Calculated properties

Calculations on B2 RuAl (Pm-3m) with revPBE yield a density of states within about 0.2 eV of the Fermi energy of 0.799 states/eV per atom and an average electron speed at the Fermi level of 5.520 10⁵ m/s.